First-principles data

NiPt2Au9 (space group C2/m) was studied in PET-OMat-S (machine-learned potential) (remark: without LO-TO splitting), where its highest-frequency Γ mode without LO–TO splitting equals 170 cm-1.